Calculations on KNaTl2I4 (P2/m) (+3% uniaxial strain along [100], other dimensions held) with LAK yield a calculated minimum direct energy gap of 3.275 eV.